First-principles data

At the DFT-r2SCAN level, interstitial Ca at the Lomer edge dislocation in Si in Fd-3m (Burgers vector 1/2⟨110⟩, line along ⟨110⟩, glide plane (001), core structure: 5/7 ring, one defect per 15.4 Å of line) (remark: the crystal between the cell's cores is strongly sheared) shows a distance from Ca to its nearest atom (at the core, charge +2) of 2.87 Å, a Löwdin charge of Ca (at the core, charge +2) of 1.76 e, a distance of its best site from the core's centre (charge +2) of 0.3 Å and an excess Voronoi volume of its best site in the clean core (charge +2) of 5.0 %.

At the DFT-r2SCAN level, an O atom (bonded to 1 In and 2 Ga; 2.71 Å from the defect) at an O vacancy (charge +2; the missing O was bonded to 2 In, 1 Ga and 1 Zn; nearest metals In at 2.3 Å, In at 2.5 Å, Ga at 2.5 Å, Zn at 2.5 Å and In at 3.3 Å) in In-Ga-Zn oxide (amorphous, 1:2:1 metal atomic ratio) (remark: such values missed their lab check; a learned potential made the glass) shows a quadrupole coupling C_Q of ¹⁷O of 5.71 MHz and a field-gradient asymmetry η of 0.49.

According to DFT-r2SCAN, Be on B's site at the perfect screw dislocation in BN in F-43m (Burgers vector 1/2⟨110⟩, line along ⟨110⟩, lowest core structure found, one defect per 10.2 Å of line) has a distance from Be to its nearest atom (at the core, charge -1) of 1.63 Å, a Löwdin charge of Be (at the core, charge -1) of 1.61 e, a distance of its best site from the core's centre (charge -1) of 2.7 Å and an excess Voronoi volume of its best site in the clean core (charge -1) of -1.1 %.

According to DFT-r2SCAN, the fluorine-phosphorus pair (F_i–P_N) in GaN (gallium(III) nitride) (spin magnetic moments of 1 and 0 μB in charge states 0 and -1, respectively) (remark: one charge is never the lowest (negative U); this method missed its lab check) has a transition level above valence band (0/-1) of 0.73 eV and a transition level below conduction band (0/-1) of 1.63 eV.